Calculated properties

r2SCAN predicts that FeZr2S4 (iron zirconium sulfide) [Cm] has a Pugh's ratio B/G of 1.97, a compressional wave velocity of 5.17 km/s, a transverse sound velocity of 2.85 km/s, a Debye sound velocity v_D of 3.17 km/s, a T_Debye of 348 K and a κ_L,min of 0.82 W/m·K. r2SCAN gives CoRh2Ir9 intermetallic [P4/mmm] (remark: metallic, and in good metals electrons carry most of the heat) a Pugh's ratio B/G of 1.65, a compressional wave velocity of 5.58 km/s, a transverse sound velocity of 3.23 km/s, a Debye sound velocity v_D of 3.59 km/s, a T_Debye of 444 K and a κ_L,min of 1.2 W/m·K.